DFT results

With r²SCAN with HSE06 band edges, we obtain for substitutional Pd (Pd_Si) in silicon (Si) (remark: unreliable, as a larger cell changes the relaxation energy greatly) a mean energy of the phonons coupled to hole capture by a centre of charge -1 of 40 meV.

With r²SCAN with HSE06 band edges, we obtain for Sb on the Ga site (Sb_Ga) in gallium arsenide (GaAs) (remark: unreliable, as a larger cell changes the relaxation energy greatly) a mean phonon energy ħω for electron capture at q = +2 of 23 meV.